## MnP-type iridium monosilicide (100) surface (No. 62), 8.4 Å thick layer
GGA-PBEsol results
remark: doubtful: it includes the strain energy of another functional's geometry
surface energy per unit area: 2.8 J/m2